Simulation summary

formula  case  method  remark  potential step at an applied field of 2 V/nm [mV]
CuInP2S6-type monolayer of AgBiP2Se6 in its polar form  the polar form is taken with its dipole pointing up, in an applied vertical field D/ε0, positive upward, atoms held fixed, steps are vacuum above minus below, without the applied field's own drop  r2SCAN+rVV10  not checked against measurements  1192.8